Compound; Case; Functional; Remark; Result
thermal ALD of Ni on Ni(111) from Ni(N,N′-dimethylacetamidinate)2, then B₂H₆; doses: 10 Pa for 2 s then 100 Pa for 10 s, with 5 s purges, Me-amd: N,N'-dimethylacetamidinate; a mean-field microkinetic model on r2SCAN+rVV10//rev-vdW-DF2 (worse than guessing on published processes); "this model missed its lab check; the model has no sink for the precursor's carbon, so any that stays limits growth; saturation is unsure, as dense layers rebuild the surface; no growth of Ni, with solid B favoured; that may be false, as this functional puts deposition too far uphill"; "net Ni growth per cycle (100 °C) 0.00 atoms/nm²; net Ni growth per cycle (200 °C) 0.00 atoms/nm²; net Ni growth per cycle (300 °C) 0.00 atoms/nm²; net Ni growth per cycle (400 °C) 0.00 atoms/nm²"
thermal ALD of NiSi on Ni/Si-terminated NiSi(010) (axes b < a < c) from Ni(EtCp)2, then SiH3Cl; doses: 10 Pa for 2 s then 100 Pa for 10 s, with 5 s purges; a mean-field microkinetic model on optB88-vdW//rev-vdW-DF2 (worse than guessing on published processes); "this model missed its lab check; growth from the precursor alone may be false; the model has no sink for the precursor's carbon, so any that stays limits growth; no growth of NiSi, with solid SiC favoured; that may be false, as this functional puts deposition too far uphill; not yet steady"; "net Ni growth per cycle (300 °C) 0.050 atoms/nm²; net Si growth per cycle (300 °C) 0.10 atoms/nm²"